Computed values

PbTiN2 [R-3m]; DFT (LDA); ΔEf -0.75 eV atom⁻¹
PdTa2S6 [C2/m]; PBE+D3(BJ); ΔEf -0.95 eV atom⁻¹